TM gives CuAl2-type CuIn2 a volume of 19 Å³/atom.

rev-vdW-DF2 gives GeAlSbSe (P3m1) (remark: without LO-TO splitting) a highest zone-center phonon frequency of 380 cm-1.

RS-DDH predicts that MgCdSSe (Pmm2) has a computed smallest direct gap of 2.867 eV.

PET-OMAD-S (machine-learned potential) gives In3AlN2SbP (Cm) (remark: without LO-TO splitting) a highest zone-center phonon frequency of 649 cm-1.

LDA gives ZrW2S6 (C2/m) (remark: doubtful: it includes the strain energy of another functional's geometry) a formation energy of -1.0 eV/atom.

r²SCAN predicts that Ag2HfSeTe2 (Cmc21) has a computed band gap of 0.4 eV.

HSE06 gives Sr2Au3Si (Pmm2) a formation energy of -0.6 eV/atom.

PBEsol predicts that LaTiBiO6 (P312) has a lowest optical phonon at the zone centre (negative if imaginary) of 71.49 cm⁻¹, a mean electronic relative permittivity of 5.544 and a long-wavelength refractive index (mean over directions) of 2.355.